First-principles data

Y₅GaBi₂ in Pnma, #62 by r²SCAN+rVV10 => sizes of spin moments (with spin-orbit coupling, Y) 0.15 μB, net spin moment (with spin-orbit coupling) 1.93 μB per formula unit